Computed values

Task: estimate the HSE06 hybrid DFT result for KIF6 in R-3.
Answer: calculated direct gap Eg^dir 5.19 eV, calculated electronic band gap Eg with SOC included 4.71 eV and calculated direct band gap with SOC 4.73 eV

Q: What does HSE06 hybrid DFT give for C14H14Cl2N2OZn in P-1?
A: The calculated direct gap Eg^dir is 2.67 eV and the calculated electronic band gap Eg with SOC included is 2.65 eV.

Q: What does HSE06 hybrid DFT give for Rb2LiRuBr6 in C2/m?
A: The calculated direct gap Eg^dir is 1.96 eV.

Q: What does HSE06 hybrid DFT give for CoGaRhO4 in P4_122?
A: The calculated direct gap Eg^dir is 3.59 eV.